LDA on r2SCAN+rVV10 geometries predicts that an unsupported 10-cation-layer slab model of the rutile (P42/mnm) TiO2 (001) surface (equilibrium in-plane lattice, per-area values based on the as-cut area, adsorbate-free) (remark: not checked against measurements; these methods wrongly put other TiO2 phases below rutile) has a ΔE vs. bulk rutile (P42/mnm) of 411.1 meV per cation.